Computed values

We ran HSE03 on a sheet of CdCl2 and found that its calculated E_g^dir is 5.135 eV.

When ordered NbAs0.5P0.5 (Pmm2) (m/n superlattice, m = 1, n = 1) is calculated with GGA-PBE (remark: doubtful: it includes the strain energy of another functional's geometry), the formation energy is -0.82 eV atom⁻¹.